Calculated properties

When a manganese dopant on a zirconium site (Mn(Zr)) in monoclinic zirconia (charge +2, spin 1/2, about C1 symmetry, nucleus: O with 1 Mn at 1.84 Å and 2 Zr at 2.11 to 2.19 Å, 1.84 Å from the atom with the most spin) is calculated with HSE06 (remark: the ground state is unsure; may be spin-contaminated), the ¹⁷O isotropic hyperfine coupling constant is 3.33 MHz, the anisotropic part b of the ¹⁷O hyperfine interaction (A∥ = a_iso + 2b) is 14.4 MHz, the ¹⁷O quadrupole coupling constant is -4.70 MHz, the quadrupolar asymmetry parameter ηQ is 0.17, the ∫(ρ↑ − ρ↓) dV over the atom's Voronoi cell is 0.015 electrons and the Ns↑ − Ns↓ in the atom's PAW sphere is -0.001 electrons.

When the copper-nitrogen pair (Cu(i)–N(O)) in sapphire (alumina) (charge +3, spin 3/2, about C1 symmetry, nucleus: O with 4 Al at 1.90 to 2.12 Å and 1 Cu at 1.91 Å, 2.73 Å from the atom with the most spin) is calculated with r2SCAN on HSE06 geometries (remark: in a test radical the isotropic part was over 25% off the all-electron value), the ¹⁷O isotropic hyperfine coupling constant is -16.4 MHz and the anisotropic part b of the ¹⁷O hyperfine interaction (A∥ = a_iso + 2b) is -10.8 MHz.

We ran DD-PBE0 on HSE06 geometries on Ti on Mg's site next to a vacancy of Mg in MgO (Fm-3m) (charge +2, spin 1, about C2v symmetry, nucleus: O with 5 Mg at 2.04 to 2.07 Å, 3.03 Å from the atom with the most spin, mean of 2 alike) (remark: HSE06, which gave the structure, may spread the hole too far) and found that its ¹⁷O isotropic hyperfine coupling constant is -6.54 MHz, its anisotropic part b of the ¹⁷O hyperfine interaction (A∥ = a_iso + 2b) is -6.32 MHz, its ¹⁷O quadrupole coupling constant is -0.94 MHz and its ∫(ρ↑ − ρ↓) dV over the atom's Voronoi cell is 0.080 electrons.

When the hydrogen-hydrogen pair (H(i)–H(i)) in cubic yttrium oxide (charge +1, spin 1/2, about C1 symmetry, nucleus: O with 4 Y at 2.26 to 2.33 Å and 1 H at 2.33 Å, 2.33 Å from the atom with the most spin) is calculated with DD-PBE0 on HSE06 geometries (remark: this charge is never the stable one), the ¹⁷O isotropic hyperfine coupling constant is -25.4 MHz, the anisotropic part b of the ¹⁷O hyperfine interaction (A∥ = a_iso + 2b) is -16.4 MHz, the ¹⁷O quadrupole coupling constant is -1.45 MHz and the ∫(ρ↑ − ρ↓) dV over the atom's Voronoi cell is 0.095 electrons.

When a substitutional K impurity at the Zn site in zincite (zinc(II) oxide) (charge 0, spin 1/2, about Cs symmetry, nucleus: O with 4 Zn at 1.93 to 1.99 Å, 2.85 Å from the atom with the most spin, mean of 2 alike) is calculated with HSE06, the ¹⁷O isotropic hyperfine coupling constant is -4.35 MHz, the anisotropic part b of the ¹⁷O hyperfine interaction (A∥ = a_iso + 2b) is -7.60 MHz, the ¹⁷O quadrupole coupling constant is -0.47 MHz, the quadrupolar asymmetry parameter ηQ is 0.61, the ∫(ρ↑ − ρ↓) dV over the atom's Voronoi cell is 0.041 electrons and the Ns↑ − Ns↓ in the atom's PAW sphere is 0.001 electrons.

When a technetium dopant on a silicon site (Tc(Si)) in low quartz (silica) (charge -1, spin 2, about C2 symmetry, nucleus: O with 2 Si at 1.60 to 1.61 Å, 3.98 Å from the atom with the most spin, mean of 2 alike) is calculated with r2SCAN on HSE06 geometries (remark: in a test radical the isotropic part was over 25% off the all-electron value), the ¹⁷O isotropic hyperfine coupling constant is -0.91 MHz and the anisotropic part b of the ¹⁷O hyperfine interaction (A∥ = a_iso + 2b) is -0.23 MHz.

We ran r2SCAN on HSE06 geometries on the vacancy-vacancy pair (V(O)–V(O)) in rutile germanium dioxide (P42/mnm) (charge +1, spin 1/2, about C2h symmetry, nucleus: O with 3 Ge at 1.88 to 1.93 Å, 1.93 Å from the atom with the most spin, mean of 2 alike) (remark: in a test radical the isotropic part was over 25% off the all-electron value) and found that its ¹⁷O isotropic hyperfine coupling constant is -2.05 MHz and its anisotropic part b of the ¹⁷O hyperfine interaction (A∥ = a_iso + 2b) is -0.58 MHz.

When the silicon-nitrogen pair (Si(Hf)–N(O)) in ordered Hf0.5Zr0.5O2 (Pc) (polar orthorhombic phase, Hf and Zr in alternate (001) planes, charge 0, spin 1/2, on the O site with 2 Hf and 1 Zr at a mean 2.11 Å, about C1 symmetry, nucleus: O with 1 Si at 1.72 Å, 1 Hf at 2.18 Å and 1 Zr at 2.52 Å, 2.4 Å from the atom with the most spin) is calculated with DD-PBE0 on HSE06 geometries (remark: this charge is never the stable one), the ¹⁷O isotropic hyperfine coupling constant is -31.6 MHz, the anisotropic part b of the ¹⁷O hyperfine interaction (A∥ = a_iso + 2b) is -13.3 MHz, the ¹⁷O quadrupole coupling constant is -3.88 MHz and the ∫(ρ↑ − ρ↓) dV over the atom's Voronoi cell is 0.076 electrons.